{"compound": "N on Si's site with added H near the interface of pseudomorphic Si0.75Ge0.25 on Si(001)", "system": "3.7 Å into the Si from interface 1", "method": "HSE06", "remark": "one site in one model; not checked against measurements", "binding energy (positive if bound) relative to interstitial H 6.8 Å into the Si (Fermi level at the VBM of Si0.75Ge0.25) [eV]": 1.63, "binding energy (positive if bound) relative to interstitial H 6.8 Å into the Si (Fermi level at mid-gap of Si0.75Ge0.25) [eV]": 2.25, "binding energy (positive if bound) relative to interstitial H 6.8 Å into the Si (Fermi level at the CBM of Si0.75Ge0.25) [eV]": 1.63}